Simulation summary

| crystal | method | work of separation [J/m²] | shortest distance across [Å] | interface dipole [eV] |
|---|---|---|---|---|
| Ge₂Sb₂Te₅(0001) covered by InP(111)B | r2SCAN+rVV10 | 0.413 | 3.16 | 0.381 |